[r2SCAN+rVV10] CoAl/Hf0.5Zr0.5O2/CoAl capacitor (polar Pca2_1 (001) film, (110) electrodes, short-circuited), ferroelectric: ordered alloy, 8 cation layers, single domain, electrodes: CsCl-type CoAl strained to the ferroelectric, interfaces: abrupt, polarization reference: cubic fluorite (remark: this method missed its lab check; the electrode is strained by up to 6.9%; sensitive to spin; includes any change in the interface's bonding): switching-induced shift of the electron injection barrier (P away from minus toward the electrode) = -0.85 eV, change in electron Schottky barrier height on polarization reversal, scaled to a thick film (P away from minus toward the electrode) = -0.69 eV, effective screening length of the metal–ferroelectric interface = -0.056 Å
[TASK on r2SCAN+rVV10 geometries] wurtzite-type AlN(0001) layer contacted on both sides by grounded RhAl(110) electrodes, 8 cation layers thick, CsCl-type RhAl strained to match the film, abrupt interfaces, single domain (remark: the same calculation in r2SCAN+rVV10 missed its lab check; the electrode is strained by up to 6.4%; sensitive to the k-mesh; includes any change in the interface's bonding): switching-induced shift of the electron injection barrier (P away from minus toward the electrode) = 0.14 eV
[RPBE on r2SCAN+rVV10 geometries] wurtzite-phase Al0.67Sc0.33N(0001) layer between two aluminum (111) contacts held at the same potential, 12-cation-layer monodomain film, zigzag-chain ordering of the minority cation, abrupt interfaces, face-centered cubic aluminum strained to match (remark: the same calculation in r2SCAN+rVV10 missed its lab check; an electrode reconstructed; includes any change in the interface's bonding): switching-induced shift of the electron injection barrier (P away from minus toward the electrode) = -0.18 eV
[TASK on r2SCAN+rVV10 geometries] tetragonal PbTiO3(001) thin film (space group P4mm) with platinum (001) top and bottom electrodes shorted together, 17 cation planes thick, ending in PbO, fcc Pt strained to fit the film, abrupt single-domain model, with Sr in place of all the outermost cations at its top interface, at the bottom electrode (remark: the same calculation in r2SCAN+rVV10 missed its lab check; carriers spilled into the film in r2SCAN+rVV10, so barriers and fields reflect a pinned band edge, not the interface; includes any change in the interface's bonding): switching-induced shift of the electron injection barrier (P away from minus toward the electrode) = 0.32 eV
[PBEsol on r2SCAN+rVV10 geometries] wurtzite-phase AlN(0001) layer between two silver (110) contacts held at the same potential, 8-cation-plane slab, fcc Ag epitaxially strained to the slab, atomically abrupt contacts, no domain walls (remark: the same calculation in r2SCAN+rVV10 missed its lab check; the electrode is strained by up to 7.0%; an electrode reconstructed; includes any change in the interface's bonding): switching-induced shift of the electron injection barrier (P away from minus toward the electrode) = 1.28 eV
[RPBE on r2SCAN+rVV10 geometries] orthorhombic (Pca2_1) Hf0.5Zr0.5O2(001) ferroelectric capacitor with W(110) electrodes at zero bias, monodomain layer 8 cation planes thick, ordered cation sublattice, +2% strain along both in-plane axes, abrupt junctions, bcc W strained to be commensurate with the layer, P taken as the difference from cubic fluorite (remark: the same calculation in r2SCAN+rVV10 missed its lab check; includes any change in the interface's bonding): switching-induced shift of the electron injection barrier (P away from minus toward the electrode) = -0.32 eV
[spin-polarized r2SCAN+rVV10 on geometries relaxed without spin] short-circuited SrRuO3/PbTiO3/SrRuO3 (001) capacitor with a tetragonal P4mm film and RuO2-terminated electrodes, 17 cation planes thick, ending in PbO, cubic perovskite SrRuO3 strained to fit the film, abrupt single-domain model, with Sr in place of all the outermost cations at its top interface, at the top electrode (remark: the same calculation in r2SCAN+rVV10 missed its lab check; carriers spilled into the film in r2SCAN+rVV10, so barriers and fields reflect a pinned band edge, not the interface; sensitive to spin; a band edge is near the Fermi level in r2SCAN+rVV10, so carriers may spill into the film; includes any change in the interface's bonding): switching-induced shift of the electron injection barrier (P away from minus toward the electrode) = 1.78 eV
[r2SCAN+rVV10] a shorted capacitor of polar (Pca21) Hf0.5Zr0.5O2 (001) between Zr-ended ZrB2(0001) electrodes, 8 cation planes thick, ordered alloy, AlB2-type ZrB2 strained to fit the film, abrupt single-domain model, polarization counted from cubic fluorite (remark: this method missed its lab check; includes any change in the interface's bonding): switching-induced shift of the electron injection barrier (P away from minus toward the electrode) = 0.42 eV, change in electron Schottky barrier height on polarization reversal, scaled to a thick film (P away from minus toward the electrode) = 0.48 eV, effective screening length of the metal–ferroelectric interface = 0.039 Å
[PBEsol with a finer k-mesh on r2SCAN+rVV10 geometries] short-circuited SrMoO3/PbTiO3/SrMoO3 (001) capacitor with a tetragonal P4mm film and SrO-terminated electrodes, 17-cation-layer film, TiO2 termination, SrMoO3 (cubic perovskite) strained to the film lattice, abrupt monodomain model (remark: the same calculation in r2SCAN+rVV10 missed its lab check; sensitive to the k-mesh; carriers spilled into the film in r2SCAN+rVV10, so barriers and fields reflect a pinned band edge, not the interface; includes any change in the interface's bonding): switching-induced shift of the electron injection barrier (P away from minus toward the electrode) = 1.11 eV
[PBEsol with a finer k-mesh on r2SCAN+rVV10 geometries] tetragonal BaTiO3(001) thin film (space group P4mm) with silver (001) top and bottom electrodes shorted together, 17 cation planes thick, ending in TiO2, fcc Ag strained to fit the film, abrupt single-domain model (remark: the same calculation in r2SCAN+rVV10 missed its lab check; sensitive to the k-mesh; sensitive to spin; carriers spilled into the film in r2SCAN+rVV10, so barriers and fields reflect a pinned band edge, not the interface; includes any change in the interface's bonding): switching-induced shift of the electron injection barrier (P away from minus toward the electrode) = 0.12 eV
[LDA on r2SCAN+rVV10 geometries] short-circuited TiN(111)/AlN(0001)/TiN(111) capacitor with a wurtzite film and N-terminated electrodes, thickness 8 cation planes, B1-TiN strained in plane to the ferroelectric, atomically sharp interfaces, monodomain (remark: the same calculation in r2SCAN+rVV10 missed its lab check; an electrode reconstructed; sensitive to the k-mesh; includes any change in the interface's bonding): switching-induced shift of the electron injection barrier (P away from minus toward the electrode) = -0.36 eV
[LDA on r2SCAN+rVV10 geometries] tetragonal BaTiO3(001) thin film (space group P4mm) with platinum (001) top and bottom electrodes shorted together, 9 cation planes thick, ending in BaO, fcc Pt strained to fit the film, abrupt single-domain model (remark: the same calculation in r2SCAN+rVV10 missed its lab check; the film is so thin that its interfaces distort its middle; includes any change in the interface's bonding): switching-induced shift of the electron injection barrier (P away from minus toward the electrode) = -0.18 eV
[PBEsol with a finer k-mesh on r2SCAN+rVV10 geometries] a shorted capacitor of polar (Pca21) Hf0.5Zr0.5O2 (001) between Pd(111) electrodes, 8 cation planes thick, ordered alloy, fcc Pd strained to fit the film, abrupt single-domain model, polarization counted from cubic fluorite (remark: the same calculation in r2SCAN+rVV10 missed its lab check; the electrode is strained by up to 5.4%; includes any change in the interface's bonding): switching-induced shift of the electron injection barrier (P away from minus toward the electrode) = -0.31 eV
[r2SCAN+rVV10] a shorted capacitor of wurtzite AlN (0001) between Al(111) electrodes, 8 cation planes thick, fcc Al strained to fit the film, abrupt single-domain model (remark: this method missed its lab check; an electrode reconstructed; includes any change in the interface's bonding): switching-induced shift of the electron injection barrier (P away from minus toward the electrode) = -0.09 eV, change in electron Schottky barrier height on polarization reversal, scaled to a thick film (P away from minus toward the electrode) = -0.09 eV, effective screening length of the metal–ferroelectric interface = -0.003 Å
[PBEsol on r2SCAN+rVV10 geometries] a shorted capacitor of polar (Pca21) Hf0.5Zr0.5O2 (001) between TaN(001) electrodes, 8 cation planes thick, ordered alloy, rock-salt TaN strained to fit the film, abrupt single-domain model, polarization counted from cubic fluorite (remark: the same calculation in r2SCAN+rVV10 missed its lab check; the electrode is strained by up to 6.9%; includes any change in the interface's bonding): switching-induced shift of the electron injection barrier (P away from minus toward the electrode) = 0.26 eV
[r2SCAN+rVV10] zero-bias junction of FE Hf0.5Zr0.5O2(001) (Pca2_1) with W-terminated WN(0001) on both sides, ferroelectric: ordered alloy, 8 cation layers, single domain, electrodes: NiAs-type WN strained to the ferroelectric, interfaces: abrupt, polarization reference: cubic fluorite (remark: this method missed its lab check; the electrode is strained by up to 7.2%; includes any change in the interface's bonding): switching-induced shift of the electron injection barrier (P away from minus toward the electrode) = 0.05 eV, change in electron Schottky barrier height on polarization reversal, scaled to a thick film (P away from minus toward the electrode) = 0.05 eV, effective screening length of the metal–ferroelectric interface = 0.004 Å